BaSrCuO2F2 [Cmcm]
functional: r2SCAN meta-GGA
heat of formation: -2.82 eV per atom

Sc2TiO [P6_3/mmc], +2% biaxial strain in the (0001) plane
functional: DFT (PBEsol)
density of states within about 0.2 eV of the Fermi energy: 0.861 states/eV per atom
strain-induced change in total energy: 9.406 meV per atom
average in-plane stress (tensile positive): 4.902 GPa

Zn3HgSe4 [Fmm2], Amm2 order
functional: r2SCAN meta-GGA
hole conductivity effective mass (directional harmonic mean): 0.216 m_0
energy difference ΔE with respect to the Pmm2 ordered configuration: -2.971 meV per atom

Pb2CdSn2S5 [R3m]
functional: rMGGAC
theoretical Eg^dir: 0.498 eV

Cs2HI [P4/mbm], -0.5% biaxial strain in the (001) plane
functional: r2SCAN meta-GGA
unit-cell edge length a: 8.847 Å
lattice constant c: 4.368 Å
density ρ: 3.825 g/cc
⟨dNN⟩: 3.303 Å
min. H–1NN distance: 3.095 Å
longest center-to-vertex distance in the H coordination polyhedron: 3.095 Å

Pd9AuSn2 [P4/mmm]
functional: DFT (PBEsol)
unit-cell edge length a: 3.976 Å
lattice constant c: 11.77 Å
density ρ: 12.43 g/cc
⟨dNN⟩: 2.778 Å

C8H8As2Se2 [C2/c], at 3 GPa
functional: rVV10
average volume per atom: 11.9 A^3/atom

Li2HCl [R-3m], +3% biaxial strain in the (0001) plane, other dimensions held
functional: DFT (PBEsol)
theoretical band gap: 3.78 eV

HfAuCuIn [F-43m]
functional: WC
density of states within about 0.2 eV of the Fermi energy: 0.341 states/eV per atom

CaFeOTe [P2_1/m], +1% biaxial strain in the (001) plane
functional: B3PW91
theoretical band gap: 2.83 eV

Ba3SrPb2O6 [P-3m1]
functional: DFT (PBEsol)
average volume per atom: 20.1 A^3/atom

In3GaAl2As5P [Cm]
functional: DFT (PBEsol)
electron band mass: 0.04 m_0

Cr3Co [Pm-3n]
functional: MEAM (force field)
remark: without LO-TO splitting
maximum zone-center phonon frequency (no LO-TO splitting): 430 cm-1

chalcostibite CuSbS2
functional: TASK
theoretical Eg^dir: 1.526 eV
experimental value: smallest direct gap 1.6 eV (300 K, optical absorption)

V2Cu3 [I4/mmm]
functional: MS0
remark: doubtful: it includes the strain energy of another functional's geometry
heat of formation: 0.05 eV per atom

DyCu2Pb2 [I4/mmm]
functional: r2SCAN meta-GGA
remark: doubtful: the cells may be in different spin or electronic states, so their differences needn't come from the stated change
density of states within about 0.2 eV of the Fermi energy: 1.233 states/eV per atom
spin polarisation of the electronic states near the Fermi level: -77.97 %

NbIr2Al3 [P4/mmm], on the lattice of NbNi2Al3
functional: DFT (PBEsol)
density of states within about 0.2 eV of the Fermi energy: 0.218 states/eV per atom
polycrystalline shear modulus in the Voigt-Reuss-Hill approximation: 144.1 GPa
VRH Young's modulus: 370.7 GPa
C11: 528.0 GPa
C12: 169.9 GPa
C13: 217.2 GPa

FePt3Pd12 [P4/mmm], at 5 GPa
functional: DFT (PBEsol)
total magnetic moment per atom: 0.34 μ_B/atom

RuCo3 [P-6m2]
functional: r2SCAN meta-GGA
remark: doubtful
heat of formation: 0.14 eV per atom

AuRh7 [Fm-3m], +2.4% uniaxial strain along [110], other dimensions held
functional: GFN1-xTB (tight binding)
strain-induced change in total energy: 7.241 meV per atom
uniaxial stress (tension positive): 4.957 GPa

In5GaTe8 [I-4], +1.5% uniaxial strain along [001]
functional: r2SCAN meta-GGA
average volume per atom: 33.4 A^3/atom

MnFeSn [Pnma], -1.2% biaxial strain in the (001) plane
functional: DFT (PBEsol)
density of states within about 0.4 eV of the Fermi energy: 0.795 states/eV per atom
spin polarisation of the electronic states near the Fermi level: -35.74 %
largest atomic spin magnetic moment: 2.696 Bohr magnetons
strain-induced change in total energy: 3.416 meV per atom
average in-plane stress (tensile positive): -3.185 GPa

Al2B2NAs3 [Amm2]
functional: r2SCAN meta-GGA
heat of formation: -0.04 eV per atom

Ga6AsP5 [C222], +0.8% uniaxial strain along [010]
functional: r2SCAN meta-GGA
strain-induced change in total energy: 0.405 meV per atom
uniaxial stress (tension positive): 0.823 GPa